Simulation summary

## Zr4Sr3BaSe12 (space group Pm, monoclinic)
r2SCAN results
enthalpy of formation: -1.9 eV atom⁻¹

## NiBe4Al (space group F-43m)
r2SCAN results
enthalpy of formation: -0.3 eV atom⁻¹

## SnCdAg2Te4 (space group I-4, tetragonal)
r²SCAN+rVV10 results
enthalpy of formation: -0.2 eV atom⁻¹

## La3AlSe6 (space group Cmc21)
HSE06+D3 results
enthalpy of formation: -2.0 eV atom⁻¹

## SnHfO4 (space group P-421m, tetragonal)
HSE06 results
enthalpy of formation: -2.6 eV atom⁻¹

## MgTb2Ge2 (space group P4/mbm, tetragonal)
r2SCAN results
enthalpy of formation: -0.9 eV atom⁻¹

## BaIn2Al2 (space group I4/mmm)
r2SCAN results
enthalpy of formation: -0.4 eV atom⁻¹

## rhombohedral FeF3 (space group R-3c)
r2SCAN results
enthalpy of formation: -2.6 eV atom⁻¹
observed: formation enthalpy = -1042 kJ/mol (298 K)

## Ta3BiO9 (space group P21/m, monoclinic)
r2SCAN results
enthalpy of formation: -2.8 eV atom⁻¹

## La3InC (space group Pm-3m)
PBEsol results
enthalpy of formation: -0.3 eV atom⁻¹

## Cd3Mg2Se5 (space group I-4m2, tetragonal)
r²SCAN+rVV10 results
enthalpy of formation: -1.0 eV atom⁻¹

## MoCaN2 (space group P63/mmc, hexagonal)
r2SCAN results
enthalpy of formation: -1.1 eV atom⁻¹

## Al3ZrC3 (space group P63/mmc, hexagonal)
r2SCAN results
enthalpy of formation: -0.4 eV atom⁻¹

## Ta2SiC (space group P63/mmc, hexagonal)
r2SCAN results
enthalpy of formation: -0.6 eV atom⁻¹

## Dy2CN3Cl (space group Cmmm, orthorhombic)
r²SCAN+rVV10 results
enthalpy of formation: -1.7 eV atom⁻¹

## sodium orthovanadate (Na3VO4) (space group Pmn21, orthorhombic)
r²SCAN+rVV10 results
enthalpy of formation: -2.4 eV atom⁻¹
observed: Na3VO4 (phase not stated): formation enthalpy = -420 kcal/mol, or -2.28 eV/atom (298 K)

## Ni2GeO4 (space group Fd-3m)
r²SCAN+U+rVV10 results
enthalpy of formation: -1.6 eV atom⁻¹

## La2CuAu2 (space group Immm)
r2SCAN results
enthalpy of formation: -0.6 eV atom⁻¹

## Au3Pt2Ce (space group Imm2, orthorhombic)
r2SCAN results
enthalpy of formation: -0.7 eV atom⁻¹

## SnLaGe (space group Cmcm, orthorhombic)
r²SCAN+rVV10 results
enthalpy of formation: -0.8 eV atom⁻¹

## CdCu2SiTe3S (space group Cm, monoclinic)
r2SCAN results
enthalpy of formation: -0.3 eV atom⁻¹

## Mn5Si3-type Zr5Si3
r2SCAN results
enthalpy of formation: -0.9 eV atom⁻¹
observed: formation enthalpy = -138 kcal/mol (298 K)

## GaV5C2 (space group Amm2, orthorhombic)
r2SCAN results
enthalpy of formation: -0.4 eV atom⁻¹

## OsNiLa2O6 (space group R-3, rhombohedral)
r2SCAN results
enthalpy of formation: -2.4 eV atom⁻¹